| Crystal | Case | Method | Hirshfeld charge of the rhodium atom in the product [e] |
|---|---|---|---|
| gas-phase oxidative addition Rh(EtCp) + Cl2 → Rh(EtCp)Cl2 | - | ωB97X-D3(BJ) | 0.39 |
| the gas-phase oxidative addition Rh(C2H4)2(acac) + HBr → RhH(C2H4)2(acac)Br | acac: acetylacetonate | ωB97X-D3(BJ) | 0.41 |